DFT results

Compound, Symmetry, Theory, Result, experimental value
Al2Ti, Fm-3m, DFT-PBEsol, density ρ 2.909 g/cm3; average nearest-neighbor distance 2.663 Å; lattice parameter a 6.149 Å; average Ti-site bond length (8 nearest neighbors) 2.663 Å, Al2Ti (I41/amd): density 3.512 g/cm³ (X-ray density)
ScGaN2, P3m1, DFT-PBE, E_form -1.2 eV per atom, -